DFT results

Within r2SCAN, orthorhombic Pr₂SiO₄Te [Pbcm, #57] is found to have an electrons per atom (filled shells, Pr 5d) of 1.4, a band centre from the valence band top (filled shells, Pr 5d) of -4.26 eV, an electrons per atom (filled shells, Si 3p) of 0.9, a band centre from the valence band top (filled shells, Si 3p) of -6.41 eV, an electrons per atom (filled shells, O 2p) of 5.0 and a band centre from the valence band top (filled shells, O 2p) of -4.81 eV.
Within r2SCAN, rhombohedral SnRbCs₂F₆ [R3̄m, #166] is found to have an electrons per atom (filled shells, Cs 5p) of 5.9, a band centre from the valence band top (filled shells, Cs 5p) of -8.05 eV, an electrons per atom (filled shells, Rb 4p) of 6.0, a band centre from the valence band top (filled shells, Rb 4p) of -10.37 eV, an electrons per atom (filled shells, Sn 5s) of 1.2 and a band centre from the valence band top (filled shells, Sn 5s) of -4.71 eV.
CdZnSeS [P3m1] was studied in r2SCAN, where its electrons per atom (filled shells, Cd 4d) equals 10, its band centre from the valence band top (filled shells, Cd 4d) equals -8.09 eV, its electrons per atom (filled shells, Zn 3d) equals 10, its band centre from the valence band top (filled shells, Zn 3d) equals -6.68 eV, its electrons per atom (filled shells, Se 4p) equals 5.2 and its band centre from the valence band top (filled shells, Se 4p) equals -2.21 eV.
Within r2SCAN, Sr2RhAu [P21/m] is found to have an electrons per atom (filled shells, Rh 4d) of 9.0, a band centre from the Fermi level (filled shells, Rh 4d) of -1.08 eV, an electrons per atom (filled shells, Au 5d) of 9.8 and a band centre from the Fermi level (filled shells, Au 5d) of -4.47 eV.
Within r2SCAN, tetragonal Sn₂PtRuNb₂ [I4̄2d, #122] is found to have an electrons per atom (filled shells, Nb 4d) of 4.1, a band centre from the valence band top (filled shells, Nb 4d) of -1.96 eV, an electrons per atom (filled shells, Ru 4d) of 7.4, a band centre from the valence band top (filled shells, Ru 4d) of -2.19 eV, an electrons per atom (filled shells, Pt 5d) of 8.8 and a band centre from the valence band top (filled shells, Pt 5d) of -4.11 eV.
Within r2SCAN+U, triclinic CrNa₄O₄ [P1̄, #2] is found to have an electrons per atom (filled shells, Cr 3d) of 4.0, a band centre from the valence band top (filled shells, Cr 3d) of -3.68 eV, an electrons per atom (filled shells, O 2p) of 5.1 and a band centre from the valence band top (filled shells, O 2p) of -3.47 eV.
Within r2SCAN, tetragonal SnZnIr [P4/nmm, #129] is found to have an electrons per atom (filled shells, Sn 5p) of 2.9 and a band centre from the Fermi level (filled shells, Sn 5p) of -3.70 eV.
tetragonal YSi₃ [I4/mmm, #139] was studied in r2SCAN, where its electrons per atom (filled shells, Y 4d) equals 2.3, its band centre from the Fermi level (filled shells, Y 4d) equals -3.45 eV, its electrons per atom (filled shells, Si 3p) equals 2.7 and its band centre from the Fermi level (filled shells, Si 3p) equals -4.34 eV.
Within r2SCAN+rVV10, C16H32Cl2Ga2N2O2 [P-1] is found to have an electrons per atom (filled shells, Cl 3p) of 5.5 and a band centre from the valence band top (filled shells, Cl 3p) of -1.74 eV.
tetragonal RuCoS₂ [P4̄m2, #115] was studied in r2SCAN+rVV10, where its electrons per atom (filled shells, Co 3d) equals 7.9, its band centre from the Fermi level (filled shells, Co 3d) equals -2.29 eV, its electrons per atom (filled shells, Ru 4d) equals 7.1, its band centre from the Fermi level (filled shells, Ru 4d) equals -3.83 eV, its electrons per atom (filled shells, S 3p) equals 4.3 and its band centre from the Fermi level (filled shells, S 3p) equals -5.68 eV.
rhombohedral USm₃Rb₃S₈ [R3̄m, #166] was studied in r2SCAN+rVV10, where its electrons per atom (filled shells, S 3p) equals 4.8 and its band centre from the valence band top (filled shells, S 3p) equals -2.61 eV.
Within r2SCAN+rVV10, Cd(CH4N2S)2(SCN)2·2H2O [P-1] is found to have an electrons per atom (filled shells, Cd 4d) of 10, a band centre from the valence band top (filled shells, Cd 4d) of -7.18 eV, an electrons per atom (filled shells, C 2p) of 2.0, a band centre from the valence band top (filled shells, C 2p) of -4.85 eV, an electrons per atom (filled shells, O 2p) of 5.0 and a band centre from the valence band top (filled shells, O 2p) of -4.54 eV.